First-principles data

- Ta5Al3 [Cmmm]: DFT (PBEsol) density of electronic states g(E) within roughly 0.4 eV on either side of the Fermi level 0.609 states/eV per atom
- IrO3 [R-3c], (11-20) surface, 7.2 Å film: vdW-DF2 (remark: doubtful: it includes the strain energy of another functional's geometry) E_surf 1.06 J/m²
- Zn3Al [R-3m]: SevenNet-0 (machine-learned potential) heat of formation -0.01 eV/atom
- Pd3Au4 (010) [Immm], thickness t = 3.9 Å: HSE06 hybrid DFT calculated band gap 0.00 eV